{"compound": "AuCu₂GaTe₄", "space_group": "Pmm2, orthorhombic", "method": "PBEsol", "average DOS within approximately ±0.4 eV of the Fermi level [states/eV per atom]": 0.518, "relative energy E_rel (reference: I4̄2m ordering) [meV/atom]": 4.600}